compound; symmetry; case; method; calculated band gap Eg [eV]
RuIr5; Cmmm; (100) surface, 5.7 Å film; HSE; 0.00
ScSeS; P-1; (110) facet, 11.5 Å thick film; HSE; 2.21
wolframite-type gallium niobate; -; -; HSE; 4.75
GaIn4P2Sb3; C2; -; HSE; 0.31
La3Ni4Ga2; C2/m; -; HSE; 0.00
ordered Sn0.5Ge0.5Se2; P-42c; (101) facet, 15.1 Å thick film; BEEF-vdW; 0.40
Cu2Y3Mg4; C2/m; (001) facet, 7.6 Å thick film; DFT-LDA; 0.00
Ca2SiSe4; Cmmm; -; HSE; 0.85